Simulation summary

PBEsol run on HfO2: polar orthorhombic HfO2 with 1 N, 1 Zr and 3 H added, and 1 Hf and 1 O removed, in charge state +2, structure 5f618f finished: energy change from the start = -0.26 eV